{"compound": "AlMo₃", "space_group": "Pm-3n", "system": "freestanding NW (wire axis ∥ [111], D = 0.6 nm), 16 atoms per repeat, as Al4Mo12", "method": "r2SCAN meta-GGA", "remark": "not checked against measurements; magnetic here, unlike the bulk, perhaps spuriously", "E − E_bulk per atom at 0 K [eV per atom]": 1.955, "excess energy per unit nominal surface area at 0 K [J/m2]": 3.10}
{"compound": "Ir", "space_group": "Fm-3m", "system": "free-standing 1.16 nm thick (100) film, 6 atomic layers", "method": "r2SCAN meta-GGA", "remark": "not checked against measurements", "E − E_bulk per atom at 0 K [eV per atom]": 0.479, "excess energy per unit nominal surface area at 0 K [J/m2]": 3.10}
{"compound": "titanium monosilicide", "space_group": "Pnma", "system": "unsupported (100) film with a thickness of 0.33 nm, made, 4 atomic layers, both faces Ti-terminated and cut 0.86 Å above the next Si layer", "method": "RPBE on rescaled r2SCAN geometries", "remark": "not checked against measurements", "E − E_bulk per atom at 0 K [eV per atom]": 1.209, "excess energy per unit nominal surface area at 0 K [J/m2]": 2.09}
{"compound": "AlIr", "space_group": "Pm-3m", "system": "unsupported (100) film with a thickness of 1.95 nm, made, 13 atomic layers, both faces Al-terminated", "method": "r2SCAN meta-GGA", "remark": "not checked against measurements; the relaxation wasn't fully converged; magnetic here, unlike the bulk, perhaps spuriously", "excess energy with respect to bulk at 0 K with metallic aluminum as the reference for surplus atoms [eV per atom]": 0.141, "nominal-area surface energy γ (0 K, excess atoms at the chemical potential of bulk Al metal) [J/m2]": 1.63}
{"compound": "dipalladium silicide", "space_group": "P-62m", "system": "unsupported (10-10) film with a thickness of 0.56 nm, made, 7 atomic layers, both faces Pd-terminated and cut 0.34 Å above the next Si layer", "method": "RPBE on rescaled r2SCAN geometries", "remark": "not checked against measurements", "E − E_bulk per atom at 0 K [eV per atom]": 0.386, "excess energy per unit nominal surface area at 0 K [J/m2]": 1.19}
{"compound": "Os", "space_group": "P63/mmc", "system": "free-standing 3.02 nm thick (0001) film, 14 atomic layers", "method": "PBEsol on rescaled r2SCAN geometries", "remark": "not checked against measurements", "E − E_bulk per atom at 0 K [eV per atom]": 0.194, "excess energy per unit nominal surface area at 0 K [J/m2]": 3.37}
{"compound": "ruthenium monoaluminide", "space_group": "Pm-3m", "system": "unsupported (110) film with a thickness of 2.95 nm, made, 14 atomic layers", "method": "PBEsol on rescaled r2SCAN geometries", "remark": "not checked against measurements", "E − E_bulk per atom at 0 K [eV per atom]": 0.142, "excess energy per unit nominal surface area at 0 K [J/m2]": 2.54}
{"compound": "zirconium(III) nitride", "space_group": "Fm-3m", "system": "freestanding NW (wire axis ∥ [111], D = 0.62 nm), 20 atoms per repeat, as Zr10N10", "method": "RPBE on rescaled r2SCAN geometries", "remark": "not checked against measurements", "E − E_bulk per atom at 0 K [eV per atom]": 1.095, "excess energy per unit nominal surface area at 0 K [J/m2]": 2.23}
{"compound": "elemental tantalum", "space_group": "Im-3m", "system": "freestanding NW (wire axis ∥ [100], D = 1.06 nm), 16 atoms per repeat", "method": "RPBE on rescaled r2SCAN geometries", "remark": "not checked against measurements; run without spin, though it may be magnetic", "E − E_bulk per atom at 0 K [eV per atom]": 1.004, "excess energy per unit nominal surface area at 0 K [J/m2]": 2.30}
{"compound": "Al3Sc", "space_group": "Pm-3m", "system": "free-standing 0.78 nm diameter [111] nanowire, 20 atoms per repeat, as Al15Sc5", "method": "r2SCAN meta-GGA", "remark": "not checked against measurements; magnetic here, unlike the bulk, perhaps spuriously", "E − E_bulk per atom at 0 K [eV per atom]": 0.922, "excess energy per unit nominal surface area at 0 K [J/m2]": 1.70}
{"compound": "platinum", "space_group": "Fm-3m", "system": "unsupported (111) film with a thickness of 0.45 nm, made, 2 atomic layers", "method": "r2SCAN on rescaled PBEsol geometries", "remark": "not checked against measurements", "E − E_bulk per atom at 0 K [eV per atom]": 0.731, "excess energy per unit nominal surface area at 0 K [J/m2]": 1.74}
{"compound": "cobalt metal", "space_group": "P6₃/mmc", "system": "unsupported (0001) film with a thickness of 2.97 nm, made, 15 atomic layers", "method": "GGA-PBEsol", "remark": "not checked against measurements", "E − E_bulk per atom at 0 K [eV per atom]": 0.110, "excess energy per unit nominal surface area at 0 K [J/m2]": 2.53}
{"compound": "molybdenum monophosphide", "space_group": "P-6m2", "system": "unsupported (0001) film with a thickness of 0.8 nm, made, 5 atomic layers, both faces Mo-terminated", "method": "r2SCAN meta-GGA", "remark": "not checked against measurements; magnetic here, unlike the bulk, perhaps spuriously", "excess energy with respect to bulk at 0 K with metallic molybdenum as the reference for surplus atoms [eV per atom]": 0.776, "nominal-area surface energy γ (0 K, excess atoms at the chemical potential of bulk Mo metal) [J/m2]": 3.43}
{"compound": "titanium disilicide", "space_group": "Cmcm", "system": "freestanding NW (wire axis ∥ [001], D = 0.55 nm), 6 atoms per repeat, as Ti2Si4", "method": "PBEsol on rescaled r2SCAN geometries", "remark": "not checked against measurements", "E − E_bulk per atom at 0 K [eV per atom]": 1.246, "excess energy per unit nominal surface area at 0 K [J/m2]": 1.96}
{"compound": "nickel monoaluminide", "space_group": "Pm-3m", "system": "unsupported (100) film with a thickness of 1.86 nm, made, 13 atomic layers, both faces Al-terminated", "method": "RPBE on rescaled r2SCAN geometries", "remark": "not checked against measurements", "excess energy with respect to bulk at 0 K with metallic aluminum as the reference for surplus atoms [eV per atom]": 0.105, "nominal-area surface energy γ (0 K, excess atoms at the chemical potential of bulk Al metal) [J/m2]": 1.29}
{"compound": "tungsten monocarbide", "space_group": "P-6m2", "system": "unsupported (0001) film with a thickness of 0.99 nm, made, 7 atomic layers, both faces W-terminated", "method": "PBEsol on rescaled r2SCAN geometries", "remark": "not checked against measurements", "excess energy with respect to bulk at 0 K with metallic tungsten as the reference for surplus atoms [eV per atom]": 0.476, "nominal-area surface energy γ (0 K, excess atoms at the chemical potential of bulk W metal) [J/m2]": 3.66}
{"compound": "copper dialuminide", "space_group": "I4/mcm", "system": "freestanding NW (wire axis ∥ [001], D = 0.48 nm), 6 atoms per repeat, as Al4Cu2", "method": "PBEsol on rescaled r2SCAN geometries", "remark": "not checked against measurements", "E − E_bulk per atom at 0 K [eV per atom]": 1.198, "excess energy per unit nominal surface area at 0 K [J/m2]": 1.59}
{"compound": "TaP", "space_group": "I41md", "system": "free-standing 0.43 nm thick (112) film, 4 atomic layers, unlike faces with the top one Ta-terminated", "method": "RPBE on rescaled r2SCAN geometries", "remark": "not checked against measurements", "E − E_bulk per atom at 0 K [eV per atom]": 0.772, "excess energy per unit nominal surface area at 0 K [J/m2]": 1.68}
{"compound": "gold", "space_group": "Fm-3m", "system": "freestanding NW (wire axis ∥ [110], D = 0.55 nm), 4 atoms per repeat", "method": "r2SCAN meta-GGA", "remark": "not checked against measurements", "E − E_bulk per atom at 0 K [eV per atom]": 0.896, "excess energy per unit nominal surface area at 0 K [J/m2]": 1.13}
{"compound": "copper", "space_group": "Fm-3m", "system": "freestanding NW (wire axis ∥ [110], D = 0.76 nm), 10 atoms per repeat", "method": "PBEsol on rescaled r2SCAN geometries", "remark": "not checked against measurements", "E − E_bulk per atom at 0 K [eV per atom]": 0.716, "excess energy per unit nominal surface area at 0 K [J/m2]": 1.92}
{"compound": "molybdenum", "space_group": "Im-3m", "system": "unsupported (100) film with a thickness of 0.95 nm, made, 6 atomic layers", "method": "PBEsol on rescaled r2SCAN geometries", "remark": "not checked against measurements", "E − E_bulk per atom at 0 K [eV per atom]": 0.721, "excess energy per unit nominal surface area at 0 K [J/m2]": 3.54}
{"compound": "nickel disilicide", "space_group": "Fm-3m", "system": "freestanding NW (wire axis ∥ [110], D = 1.02 nm), 24 atoms per repeat, as Ni8Si16", "method": "RPBE on rescaled r2SCAN geometries", "remark": "not checked against measurements", "E − E_bulk per atom at 0 K [eV per atom]": 0.384, "excess energy per unit nominal surface area at 0 K [J/m2]": 1.17}
{"compound": "TaAs", "space_group": "I41md", "system": "free-standing 1.01 nm diameter [100] nanowire, 16 atoms per repeat, as Ta8As8", "method": "RPBE on rescaled r2SCAN geometries", "remark": "not checked against measurements; partly reconstructed from the ideal cut", "E − E_bulk per atom at 0 K [eV per atom]": 0.643, "excess energy per unit nominal surface area at 0 K [J/m2]": 1.47}
{"compound": "elemental rhodium", "space_group": "Fm-3m", "system": "freestanding NW (wire axis ∥ [100], D = 0.64 nm), 9 atoms per repeat", "method": "PBEsol on rescaled r2SCAN geometries", "remark": "not checked against measurements", "E − E_bulk per atom at 0 K [eV per atom]": 1.654, "excess energy per unit nominal surface area at 0 K [J/m2]": 3.14}
{"compound": "moly disilicide", "space_group": "I4/mmm", "system": "unsupported (001) film with a thickness of 0.78 nm, made, 6 atomic layers, both faces Si-terminated and cut 1.29 Å above the next Mo layer", "method": "PBEsol on rescaled r2SCAN geometries", "remark": "not checked against measurements", "E − E_bulk per atom at 0 K [eV per atom]": 0.548, "excess energy per unit nominal surface area at 0 K [J/m2]": 2.58}
{"compound": "tungsten silicide", "space_group": "I4/mmm", "system": "freestanding NW (wire axis ∥ [100], D = 1.65 nm), 51 atoms per repeat, as W17Si34", "method": "r2SCAN meta-GGA", "remark": "not checked against measurements; magnetic here, unlike the bulk, perhaps spuriously", "E − E_bulk per atom at 0 K [eV per atom]": 0.555, "excess energy per unit nominal surface area at 0 K [J/m2]": 2.73}
{"compound": "PtSi", "space_group": "Pnma", "system": "free-standing 0.64 nm diameter [100] nanowire, 12 atoms per repeat, as Pt6Si6", "method": "RPBE on rescaled r2SCAN geometries", "remark": "not checked against measurements; partly reconstructed from the ideal cut", "E − E_bulk per atom at 0 K [eV per atom]": 0.696, "excess energy per unit nominal surface area at 0 K [J/m2]": 1.16}
{"compound": "tantalum(III) nitride", "space_group": "P-6m2", "system": "unsupported (10-10) film with a thickness of 0.51 nm, made, 4 atomic layers, unlike faces with the top one Ta-terminated", "method": "RPBE on rescaled r2SCAN geometries", "remark": "not checked against measurements", "E − E_bulk per atom at 0 K [eV per atom]": 0.668, "excess energy per unit nominal surface area at 0 K [J/m2]": 2.48}
{"compound": "NbP", "space_group": "I41md", "system": "free-standing 1.17 nm thick (100) film, 7 atomic layers", "method": "RPBE on rescaled r2SCAN geometries", "remark": "not checked against measurements", "E − E_bulk per atom at 0 K [eV per atom]": 0.421, "excess energy per unit nominal surface area at 0 K [J/m2]": 2.43}
{"compound": "wolfram", "space_group": "Im-3m", "system": "freestanding NW (wire axis ∥ [110], D = 1.28 nm), 36 atoms per repeat", "method": "r2SCAN meta-GGA", "remark": "not checked against measurements; magnetic here, unlike the bulk, perhaps spuriously", "E − E_bulk per atom at 0 K [eV per atom]": 1.229, "excess energy per unit nominal surface area at 0 K [J/m2]": 3.94}
{"compound": "rhodium monosilicide", "space_group": "P2₁3", "system": "freestanding NW (wire axis ∥ [111], D = 1.04 nm), 54 atoms per repeat, as Rh27Si27", "method": "RPBE on rescaled r2SCAN geometries", "remark": "not checked against measurements; partly reconstructed from the ideal cut", "E − E_bulk per atom at 0 K [eV per atom]": 0.522, "excess energy per unit nominal surface area at 0 K [J/m2]": 1.66}
{"compound": "cobalt monoaluminide", "space_group": "Pm-3m", "system": "freestanding NW (wire axis ∥ [110], D = 0.46 nm), 6 atoms per repeat, as Al3Co3", "method": "RPBE on rescaled PBEsol geometries", "remark": "not checked against measurements; partly reconstructed from the ideal cut", "E − E_bulk per atom at 0 K [eV per atom]": 1.458, "excess energy per unit nominal surface area at 0 K [J/m2]": 2.33}